DFT results

GaSb by LAK -> bulk modulus 52 GPa; vs experimental value: bulk modulus = 56.35 GPa (zincblende, single crystal, 300 K)
rhombohedral In4NAsSb2 (R3m, rhombohedral) by MACE-MPA-0 (machine-learned potential) -> bulk modulus 47 GPa
trigonal Se (P3121, trigonal) by SevenNet-l3i5 (machine-learned potential) (remark: doubtful: it relaxed to a cell whose proportions differ from the given one's by over 8%) -> bulk modulus 4 GPa; vs experimental value: bulk modulus = 8.3 GPa (298 K)
rhombohedral In2TeSe (R3m, rhombohedral) by PET-OMAD-S+D3(BJ) (machine-learned potential) -> bulk modulus 33 GPa